Calculated properties

- MoWO$_{6}$ in P4mm: r²SCAN (remark: doubtful: the cell and its end members may not have kept one structure) ΔE$_{mix}$ vs. P4/nmm WO$_{3}$ and P4/nmm MoO$_{3}$ 2.945 meV per atom